compound; system; functional; remark; C 1s binding energy (referenced to the vacuum level of the adsorbate-free surface, calibrated to one measured line) [eV]
α-cristobalite SiO2(101) with 4.9 single silanols per nm²; "C atom (in CF2; bonded to 2 F, and to O and Si of the surface) of reacted CF2 (turned into CHF2O (with OH from the slab, on Si)), coverage 0.61 per nm²"; PBEsol ΔSCF on r²SCAN+rVV10 geometries; "its lab check passed, but had no case like this; other products may be lower"; 295.90